Computed values

Task: estimate the PBE0-D3(BJ)//ωB97X-D3(BJ) result for RuOF2 → RuF2 + O (gas phase) (remark: not checked against measurements).
Answer: 0 K bond dissociation energy 3.92 eV